- ZrNi5Si in P4/mmm: DFT (r2SCAN) interband ε2 (3 eV) 16, interband ε2 (5 eV) 10
- GaIr2V in I4/mmm: DFT (r2SCAN) interband ε2 (3 eV) 32, interband ε2 (5 eV) 9.8
- Ge2Pd8Sn in C2/m: DFT (r2SCAN) interband ε2 (3 eV) 9.8, interband ε2 (5 eV) 6.5
- CuSb2 in Pnnm: DFT (r2SCAN) interband ε2 (3 eV) 11, interband ε2 (5 eV) 6.0
- Sn2BiSb2 in R-3m: r2SCAN+rVV10 interband ε2 (3 eV) 3.0, interband ε2 (5 eV) 1.6
- PdTi2V2 in I4/mmm: DFT (r2SCAN) interband ε2 (0.5 eV) 97, interband ε2 (0.75 eV) 71, interband ε2 (1 eV) 52, interband ε2 (1.25 eV) 41, interband ε2 (1.5 eV) 41, interband ε2 (2 eV) 26
- ordered Ba0.5Ca0.5Sn2 in F-43m: DFT (r2SCAN) interband ε2 (3 eV) 11, interband ε2 (5 eV) 4.8
- Bi2Te3-type In2Te3: r2SCAN+rVV10 interband ε2 (3 eV) 13, interband ε2 (5 eV) 9.6
- Nb2Ru3Sn in Cmmm: DFT (r2SCAN) interband ε2 (3 eV) 26, interband ε2 (5 eV) 14
- PtZn5 in Cmmm: DFT (r2SCAN) interband ε2 (0.5 eV) 75, interband ε2 (0.75 eV) 47, interband ε2 (1 eV) 29, interband ε2 (1.25 eV) 24, interband ε2 (1.5 eV) 21, interband ε2 (2 eV) 23
- AgBa in Pnma: DFT (r2SCAN) interband ε2 (3 eV) 5.1, interband ε2 (5 eV) 2.9
- Ag3BaMg in P6_3/mmc: DFT (r2SCAN) interband ε2 (3 eV) 3.5, interband ε2 (5 eV) 3.8
- Au2GaY3 in P4/mmm: DFT (r2SCAN) interband ε2 (0.5 eV) 57, interband ε2 (0.75 eV) 58, interband ε2 (1 eV) 30, interband ε2 (1.25 eV) 23, interband ε2 (1.5 eV) 21, interband ε2 (2 eV) 16
- Ir5Nd in P6/mmm: DFT (r2SCAN) interband ε2 (3 eV) 14, interband ε2 (5 eV) 8.5
- N8Nb3Sc3Ti in R-3m: DFT (r2SCAN) interband ε2 (0.5 eV) 23, interband ε2 (0.75 eV) 12, interband ε2 (1 eV) 8.9, interband ε2 (1.25 eV) 5.6, interband ε2 (1.5 eV) 4.4, interband ε2 (2 eV) 7.9
- V2Ru5Si in Pbam: DFT (r2SCAN) interband ε2 (0.5 eV) 42, interband ε2 (0.75 eV) 48, interband ε2 (1 eV) 43, interband ε2 (1.25 eV) 42, interband ε2 (1.5 eV) 55, interband ε2 (2 eV) 48
- Sr2Pt4BiAs3 in P-4m2: DFT (r2SCAN) interband ε2 (3 eV) 9.6, interband ε2 (5 eV) 7.6
- Ag7Ga2In2 in C2/m: DFT (r2SCAN) interband ε2 (3 eV) 7.3, interband ε2 (5 eV) 3.3
- TiBi4 in Ibam: r2SCAN+rVV10 interband ε2 (0.5 eV) 86, interband ε2 (0.75 eV) 66, interband ε2 (1 eV) 43, interband ε2 (1.25 eV) 36, interband ε2 (1.5 eV) 35, interband ε2 (2 eV) 28
- Ru3ThY2 in P-3m1: DFT (r2SCAN) interband ε2 (3 eV) 15, interband ε2 (5 eV) 11
- Ag2Zr3 in I4/mmm: DFT (r2SCAN) interband ε2 (0.5 eV) 72, interband ε2 (0.75 eV) 45, interband ε2 (1 eV) 25, interband ε2 (1.25 eV) 22, interband ε2 (1.5 eV) 25, interband ε2 (2 eV) 22
- Ge2Ni8Si in C2/m: DFT (r2SCAN) interband ε2 (0.5 eV) 74, interband ε2 (0.75 eV) 47, interband ε2 (1 eV) 39, interband ε2 (1.25 eV) 28, interband ε2 (1.5 eV) 22, interband ε2 (2 eV) 15
- In5ScSr4 in P4/mmm: DFT (r2SCAN) interband ε2 (0.5 eV) 72, interband ε2 (0.75 eV) 27, interband ε2 (1 eV) 18, interband ε2 (1.25 eV) 18, interband ε2 (1.5 eV) 17, interband ε2 (2 eV) 14
- BiSbSc2 in P6_3/mmc: r2SCAN+rVV10 interband ε2 (0.5 eV) 9.3, interband ε2 (0.75 eV) 9.8, interband ε2 (1 eV) 13, interband ε2 (1.25 eV) 16, interband ε2 (1.5 eV) 16, interband ε2 (2 eV) 16